DFT results

1. triclinic C8H8ClNO6 (P-1): DFT-LDA average electron effective mass 3.57 m_0
2. Cu4Zn5 (I4/mmm), +1% biaxial strain in the (001) plane: PET-MAD-S 1.6 (machine-learned potential) (remark: doubtful: it relaxed to a cell whose proportions differ from the given one's by over 8%) strain energy 0.504 meV/atom, average in-plane stress (tensile positive) 0.551 GPa
3. orthorhombic ordered Cd0.5Zn0.5Se0.875Te0.125 (Pmm2): mBJ average electron effective mass 0.18 m_0
4. monoclinic GaCuPd4 (C2/m): PET-OMAD-S (machine-learned potential) (remark: without LO-TO splitting) highest optical phonon frequency at Γ 236 cm-1